First-principles data

| crystal | space group | system | theory | remark | result |
|---|---|---|---|---|---|
| L12 MnPt3 | Pm-3m | - | Meep, on r2SCAN | - | polarization extinction ratio (PER) of the wire grid at 365 nm 30.0 dB; pass-axis transmittance of the wire grid at 365 nm 70 % |
| Sc3As2S | Immm | gap: HSE06, wavelength: 365, period: 100, width: 30, height: 150 | Meep, on PBEsol | - | polarization extinction ratio (PER) of the wire grid at 365 nm 27.4 dB; pass-axis transmittance of the wire grid at 365 nm 65 % |
| triclinic Na2Ni3O5 | P-1 | - | Meep, on r2SCAN+U with the gap of HSE06 | - | polarization extinction ratio (PER) of the wire grid at 365 nm 9.2 dB; pass-axis transmittance of the wire grid at 365 nm 80 % |
| ZnCr3(SO4)6 | R3 | - | Meep, on r2SCAN+U | - | polarization extinction ratio (PER) of the wire grid at 365 nm 1.6 dB; pass-axis transmittance of the wire grid at 365 nm 90 % |
| monoclinic In2Ta3Cl9 | C2/m | - | Meep, on r2SCAN with the gap of HSE06 | - | polarization extinction ratio (PER) of the wire grid at 365 nm 11.4 dB; pass-axis transmittance of the wire grid at 365 nm 76 % |
| BaMn2As2 | I4/mmm | - | Meep, on r2SCAN with the gap of HSE06 | - | polarization extinction ratio (PER) of the wire grid at 365 nm 29.9 dB; pass-axis transmittance of the wire grid at 365 nm 65 % |
| orthorhombic Pr3Mg2Zn9 | Immm | - | Meep, on r2SCAN+rVV10 | - | polarization extinction ratio (PER) of the wire grid at 365 nm 25.1 dB; pass-axis transmittance of the wire grid at 365 nm 66 % |
| triclinic Pd13Te2 | P-1 | - | Meep, on r2SCAN | - | polarization extinction ratio (PER) of the wire grid at 365 nm 22.8 dB; pass-axis transmittance of the wire grid at 365 nm 66 % |
| monoclinic CaV2O4 | P2_1/c | - | Meep, on r2SCAN+U with the gap of HSE06 | - | polarization extinction ratio (PER) of the wire grid at 365 nm 3.1 dB; pass-axis transmittance of the wire grid at 365 nm 87 % |
| orthorhombic MnFe3O5 | Cmcm | - | Meep, on r2SCAN+U with the gap of HSE06 | - | polarization extinction ratio (PER) of the wire grid at 365 nm 8.3 dB; pass-axis transmittance of the wire grid at 365 nm 82 % |
| orthorhombic Ti2FeRu2Rh3B2 | Pbam | - | Meep, on r2SCAN | - | polarization extinction ratio (PER) of the wire grid at 365 nm 38.1 dB; pass-axis transmittance of the wire grid at 365 nm 67 % |
| monoclinic BiSc6Se5 | C2/m | - | Meep, on r2SCAN | - | polarization extinction ratio (PER) of the wire grid at 365 nm 16.9 dB; pass-axis transmittance of the wire grid at 365 nm 66 % |
| CaPtP | Pmc21 | - | Meep, on r2SCAN+rVV10 | - | polarization extinction ratio (PER) of the wire grid at 365 nm 24.5 dB; pass-axis transmittance of the wire grid at 365 nm 66 % |
| monoclinic ScV5Ge5 | C2/m | gap: HSE06, wavelength: 365, period: 100, width: 30, height: 150 | an index that was given by hand | with an index that was given by hand | polarization extinction ratio (PER) of the wire grid at 365 nm 29.8 dB; pass-axis transmittance of the wire grid at 365 nm 67 %; optical constant n of the film at a wavelength of 365 nm 2.25; film extinction coefficient at 365 nm 3.01 |
| hexagonal ScAuGe | P6_3mc | - | Meep, on r2SCAN | - | polarization extinction ratio (PER) of the wire grid at 365 nm 30.7 dB; pass-axis transmittance of the wire grid at 365 nm 66 % |
| orthorhombic MnIrSi | Pnma | gap: HSE06, wavelength: 365, period: 100, width: 30, height: 150 | an index that was given by hand | with an index that was given by hand | polarization extinction ratio (PER) of the wire grid at 365 nm 31.7 dB; pass-axis transmittance of the wire grid at 365 nm 67 %; optical constant n of the film at a wavelength of 365 nm 2.40; film extinction coefficient at 365 nm 3.12 |
| trigonal PbSe2 (lead diselenide) | P-3m1 | gap: HSE06, wavelength: 365, period: 100, width: 30, height: 150 | Meep, on r2SCAN | - | polarization extinction ratio (PER) of the wire grid at 365 nm 14.1 dB; pass-axis transmittance of the wire grid at 365 nm 60 % |
| orthorhombic La3FeO6 | Cmc2_1 | - | Meep, on r2SCAN+U with the gap of HSE06 | - | polarization extinction ratio (PER) of the wire grid at 365 nm 0.0 dB; pass-axis transmittance of the wire grid at 365 nm 96 % |
| monoclinic NiRh3O6 | P2/m | - | Meep, on r2SCAN | - | polarization extinction ratio (PER) of the wire grid at 365 nm 25.3 dB; pass-axis transmittance of the wire grid at 365 nm 66 % |
| Hf4NiIr | I422 | - | Meep, on r2SCAN | - | polarization extinction ratio (PER) of the wire grid at 365 nm 25.2 dB; pass-axis transmittance of the wire grid at 365 nm 65 % |
| rhombohedral Bi6GaO12 | R-3 | - | Meep, on r2SCAN | - | polarization extinction ratio (PER) of the wire grid at 365 nm 6.7 dB; pass-axis transmittance of the wire grid at 365 nm 84 % |
| cubic NaB6 | Pm-3m | - | Meep, on r2SCAN | - | polarization extinction ratio (PER) of the wire grid at 365 nm 0.8 dB; pass-axis transmittance of the wire grid at 365 nm 94 % |
| calcium ferrite (CaFe2O4) | - | - | Meep, on r2SCAN+U with the gap of HSE06 | - | polarization extinction ratio (PER) of the wire grid at 365 nm 2.6 dB; pass-axis transmittance of the wire grid at 365 nm 92 % |
| tetragonal Sc2MgZn3 | P4/mmm | - | Meep, on r2SCAN | - | polarization extinction ratio (PER) of the wire grid at 365 nm 26.1 dB; pass-axis transmittance of the wire grid at 365 nm 66 % |
| cation-ordered wurtzite Zn3WN4 | - | - | Meep, on r2SCAN with the gap of HSE06 | - | polarization extinction ratio (PER) of the wire grid at 365 nm 0.7 dB; pass-axis transmittance of the wire grid at 365 nm 96 % |
| tetragonal CaCuIn5 | P4/mmm | - | Meep, on r2SCAN | - | polarization extinction ratio (PER) of the wire grid at 365 nm 23.4 dB; pass-axis transmittance of the wire grid at 365 nm 73 % |
| tetragonal Sc2IrO6 | P4_2/mnm | gap: own, wavelength: 365, period: 100, width: 30, height: 150 | Meep, on r2SCAN | - | polarization extinction ratio (PER) of the wire grid at 365 nm 4.2 dB; pass-axis transmittance of the wire grid at 365 nm 67 % |
| orthorhombic Mn2Ir | Cmcm | - | Meep, on r2SCAN | - | polarization extinction ratio (PER) of the wire grid at 365 nm 37.2 dB; pass-axis transmittance of the wire grid at 365 nm 67 % |
| rhombohedral Mn4Co5Ga | R-3m | gap: HSE06, wavelength: 365, period: 100, width: 30, height: 150 | Meep, on r2SCAN | - | polarization extinction ratio (PER) of the wire grid at 365 nm 37.3 dB; pass-axis transmittance of the wire grid at 365 nm 66 % |
| tetragonal Ni12Pt3Al | P4/mmm | - | Meep, on r2SCAN | - | polarization extinction ratio (PER) of the wire grid at 365 nm 23.3 dB; pass-axis transmittance of the wire grid at 365 nm 68 % |
| rhombohedral La4ScTe5 | R-3m | - | Meep, on r2SCAN+rVV10 | - | polarization extinction ratio (PER) of the wire grid at 365 nm 10.4 dB; pass-axis transmittance of the wire grid at 365 nm 78 % |
| CoNb3Se6 | P6322 | - | Meep, on r2SCAN | - | polarization extinction ratio (PER) of the wire grid at 365 nm 24.8 dB; pass-axis transmittance of the wire grid at 365 nm 67 % |